DFT results

Task: estimate the PBEsol result for the band of the Si-H stretch of SiH bonded to Cl and two Si (one mode per cell) at the reacting site before the step Cl* + H* → HCl(g) (with one atom from each of two neighbouring top atoms that aren't dimerised (SiH-Cl and GeH-H); each site atom also has an outer H) on otherwise H-covered Si(001)-2×1 (2.4 nm² cell) (remark: not checked against measurements).
Answer: infrared intensity (per cell, field normal to the surface) 0.0 km/mol

Q: What does r²SCAN+rVV10 give for the reaction [C2H5O]* + Hf(NEtMe)4 → NEtMe* + [C2H5O]Hf(NEtMe)3 (Hf(NEtMe)4 = tetrakis(ethylmethylamido)hafnium) at a full inhibitor layer of ethanol (bound by EtOH → C2H5O* + ½ H2; 4.7 per nm²), less one molecule per cell, on pristine Cu(111) (1.48 nm² supercell) (remark: not checked against measurements)?
A: The transition-state energy (relative to the separated reactants) is 0.21 eV, the activation barrier (from the adsorbed state) is 1.17 eV, the reaction energy (from the separated reactants to the adsorbed products) is -0.95 eV and the reaction energy (from the separated reactants to the separated products) is -0.12 eV.

Task: estimate the r²SCAN ΔSCF result for a Ga atom (neighbours O at 1.80, 1.81, 1.86 and 1.86 Å; nearest metal Ga at 3.12 Å) in amorphous InGaZnO_x (In/Ga/Zn molar ratio 2/1/2) (undefected host, quenched structure no. 1) (remark: not checked against measurements; a learned potential made the glass).
Answer: core-level Ga 2p binding-energy shift (relative to its element's mean in the defect-free film) -0.27 eV

Q: What does PBEsol + non-self-consistent spin-orbit coupling on rescaled r²SCAN geometries give for a freestanding 0.75-nm-thick (100)-oriented thin film of IrAl intermetallic (space group Pm-3m) (5-atomic-layer slab, Al termination on both surfaces, 300 K, current ∥ [011]) (remark: not checked against measurements; run without spin, though it may be magnetic)?
A: The ballistic conductance per width is 6.21 G₀/nm, the ballistic conductance per cross-sectional area is 0.644 ×10¹⁵ S/m², the ratio to the bulk's ballistic conductance per area is 2.10 and the ratio to the bulk's conductivity (at the same constant relaxation time) is 1.11.